Compound, Symmetry, System, Functional, Remark, Result
orthorhombic CoTaNb, Imma, -, r2SCAN+rVV10, "doubtful: a missing or small moment may come from starting with too little spin, or none", density of states within about 0.2 eV of the Fermi level 1.126 states/eV per atom
V2MoCr, F-43m, +3% biaxial strain in the (001) plane, MS1, -, "density of states within about 0.2 eV of the Fermi level 0.928 states/eV per atom; mean Fermi velocity 4.638 10⁵ m/s; energy relative to the unstrained cell 29.15 meV/atom; mean in-plane stress, positive in tension 11.09 GPa"